Calculated properties

α-cristobalite SiO₂ cut along the (101) plane and hydroxylated to 4.9 Q³ Si–OH groups per nm², etch step (*NH)SiF(CH3)2 + H2O(g) → *NH2 + SiF(CH3)2(OH)(g) (H2O breaking the last Si-N back bond), A_cell = 1.63 nm²; r2SCAN+rVV10; highest occupied orbital energy of the initial slab on the absolute vacuum scale: -7.14 eV; slab LUMO energy vs. vacuum before the reaction step: -1.13 eV; position of the slab's highest occupied electronic level after the step and loss of any gaseous product (vacuum level set to zero): -7.45 eV; E_LUMO − E_vac of the slab (after the step, any gaseous product desorbed): -1.42 eV